First-principles data

[r2SCAN+rVV10] Si(100)-(2×1), with one H on each dimer atom, surface Si atom (bonded to 3 Si, and to Hf of the adsorbate; level with the adsorbate-free surface's top heavy atom) beside the adsorbed product of the step Si-H* + HfCl4 → Si-HfCl3* + HCl, coverage 0.85 per nm² (remark: the product may have lower forms): minimum Si–Si bond length = 2.37 angstrom, longest Si–Si bond length = 2.42 angstrom, interatomic distance of the Si-Hf bond (substrate to adsorbate) = 2.65 angstrom